First-principles data

Formula; Space group; Method; Quadrupole coupling size (Ga) [MHz]; Highest NQR line (Ga) [MHz]
LaAu2Ga3; P6/mmm; DFT (r2SCAN); 13.0; 6.84